Simulation summary

Y6FeSn2 (P-62m), (10-10)-oriented surface, 13.9 Å thin film; PBEsol+DMFT; largest lasting moment of a d shell in the paramagnet 0.350 μB; largest instantaneous moment of a d shell 1.912 μB; mass enhancement of the quasiparticles 1.075